Calculated properties

Task: estimate the B3LYP-D4/C-PCM result for water-solvated Ge(OH)3-NHGeH3 (prior to attack on the bond marked by the dash).
Answer: Ge–N distance to the leaving group 1.799 Å

Task: estimate the PBE0-D3(BJ) result for gaseous Ge(NH2)4.
Answer: d_Ge-N (central atom-ligand bond) 1.826 Å, intrinsic atomic orbital charge on the central Ge 1.39 e and net Bader charge on the Ge center 2.21 e

Task: estimate the B3LYP-D4/C-PCM result for the first transition state in the aqueous cleavage of the Ge-N bond of Ge(OH)3-NH2 (a cluster model of the oxidised surface of a nitride of Ge) by F⁻ (3 further explicit waters, etchant at 1 mol/L, associative path; at this point: Ge-F forms).
Answer: Ge–N distance to the leaving group 1.838 Å, magnitude of the unstable-mode frequency 83 cm⁻¹, forming Ge–F bond distance 2.532 Å and angle between the forming bond and the leaving-group bond 78 °

Q: What does B3LYP-D4/C-PCM give for the intermediate in the aqueous cleavage of the Ge-N bond of Ge(OH)3-NHGe(OH)3 (a cluster model of the oxidised surface of a nitride of Ge) by H3PO4 (3 further explicit waters, etchant at 1 mol/L, associative path; at this point: adduct)?
A: The Ge–N distance to the leaving group is 2.096 Å.